Simulation summary

At the PET-MAD-S 1.6 (machine-learned potential) level, Pt4SnSi3S4 (P1) shows an enthalpy of formation of -0.76 eV per atom.

At the SevenNet-0 (machine-learned potential) level, NaBaAgHfSe4 (#82) shows a C11 of 46.99 GPa, a C12 of 29.92 GPa, a C13 of 18.97 GPa, a C33 of 39.02 GPa and a C44 of 6.19 GPa.

According to LDA, Ga4AlN5 (#82) has an enthalpy of formation of -0.99 eV per atom.

At the vdW-DF level, IrCu (P4mm) shows an enthalpy of formation of 0.11 eV per atom.